[r2SCAN+rVV10] α-cristobalite SiO2(101) with 4.9 single silanols per nm², loss peak (mostly the O-H stretch of hydrogen-bonded OH bonded to Si) in the infrared difference spectrum (after less before, reacting groups only, field normal to the surface, 20 cm-1 line width) of the step Y-O-H* + HfCl4 → Y-O-HfCl3* + HCl (earlier: YCp3 binds at O-H and loses Cp as CpH, then H2O replaces the grafted group's Cp with OH, releasing CpH (twice)), 1.6 nm² cell (remark: such values missed their lab check in r2SCAN+rVV10; one OH had gained or lost an atom beforehand, which the equation doesn't show; noisy force constants; the product may have lower forms): harmonic wavenumber = 3673 cm-1